crystal  symmetry  functional  remark  net moment [μB/atom]
promethium tin iodide (Pm2SnI2)  R-3m, rhombohedral  optB86b-vdW  4f moments left out  0.00
lanthanum gold oxide (LaAuO2)  R-3m, rhombohedral  r2SCAN  -  0.00
barium aluminum tin fluoride (Ba3AlSnF5)  R3m, rhombohedral  LDA  -  0.00
K2S (dipotassium sulfide)  Fm-3m, cubic  r2SCAN  -  0.00
cubic antiperovskite La3AlN  -  r2SCAN+rVV10  -  0.00
Nd-Ni-Al compound NdNiAl4  Cmcm, orthorhombic  r2SCAN  4f moments left out  0.00
ordered Ga1.125Al0.875O3  P1, triclinic  r2SCAN  -  0.00
LiLuO2  I41/amd  rev-vdW-DF2  -  0.00
rhodium tantalum oxide (RhTaO4)  Cmmm, orthorhombic  r2SCAN  -  0.00
Hf6CBr12  R-3, rhombohedral  r2SCAN+rVV10  -  0.00
rubidium lanthanum ruthenium arsenide (RbLaRu4As4)  P4/mmm, tetragonal  PBE  -  0.00
cesium copper gold sulfide (Cs2CuAuS2)  C2/m, monoclinic  r2SCAN+rVV10  -  0.00